Calculated properties

formula  case  method  remark  binding energy of H relative to a free H atom (positive if bound), charge state +1 before and after binding [eV]  binding energy of H relative to a free H atom (positive if bound), charge state 0 before and after binding [eV]  binding energy of H relative to a free H atom (positive if bound), charge state -2 before and after binding [eV]  E<sub>b</sub> vs. free H atom (E<sub>F</sub> = E<sub>V</sub> of Si, positive if bound) [eV]  dissociation energy to release a free H atom with the Fermi level at midgap of Si (positive if bound) [eV]  BE relative to gas-phase atomic H (E<sub>C</sub> − E<sub>F</sub> = 0 in Si, positive = favorable binding) [eV]
N occupying a lattice site of Si with additional H near the interface between a film of Si<sub>3</sub>N<sub>4</sub> and its Si(001) substrate  2.1 Å into the Si from interface 1  HISS  one site in one model; includes a wider rearrangement of the stack; not checked against measurements  2.48  3.68  2.34  3.04  3.68  3.47